First-principles data

r2SCAN+rVV10 run on monoclinic (P21/c) Hf0.5Zr0.5O2 with Ce on 6.25% of the cation sites, clamped to the polar phase's (111) plane at +3% biaxial strain, in its own lowest orientation, one quasi-random Hf15Zr15Ce2O64 cell (remark: not checked against measurements) finished: energy referenced to the polar Pca21 film = -41.3 meV per formula unit
PBEsol run on Sc-doped tetragonal (P42/nmc) ZrO2 with Sc on 6.25% of cation sites and compensating vacancies on 1.56% of O sites, lattice-matched to the polar phase's (111) plane under -2% biaxial strain, own minimum-energy orientation, cation disorder from a single Zr30Sc2O63 SQS (remark: the same calculation in r2SCAN+rVV10 missed its lab check) finished: energy referenced to the polar Pca21 film = -12.8 meV per formula unit
RPA@r2SCAN on r2SCAN+rVV10 geometries run on P21/c ZrO2, coherent with the (001) plane of the polar phase at +2% biaxial strain, in its own most stable orientation (remark: not checked against measurements) finished: energy referenced to the polar Pca21 film = -81.3 meV per formula unit
r2SCAN run on monoclinic (P21/c) HfO2 with Sr on 3.12% of the cation sites and compensating vacancies on 1.56% of the O sites, clamped to the polar phase's (111) plane at 0% biaxial strain, in its own lowest orientation, one quasi-random Hf31SrO63 cell (remark: not checked against measurements; the monoclinic phase is strongly distorted) finished: energy referenced to the polar Pca21 film = 30.4 meV per formula unit